DFT results

ZrHfBa$_{3}$O$_{7}$ [Cmcm, #63]
functional: PBEsol
E$_{mix}$ (ref. Ba$_{3}$Hf$_{2}$O$_{7}$ and Ba$_{3}$Zr$_{2}$O$_{7}$, both I4/mmm): -0.167 meV atom⁻¹